| Compound | Case | Theory | net atomic charge from Bader analysis for one In atom 4.1 Å from the center of the defect [e] | net atomic charge from Bader analysis for one In atom 4.2 Å from the center of the defect [e] |
|---|---|---|---|---|
| bixbyite indium sesquioxide | vacancy–vacancy defect pair (VIn–VO), defect charge -1, In site with CN = 6, host d(In–O) = 2.13–2.23 Å | r²SCAN | 1.93 | 1.94 |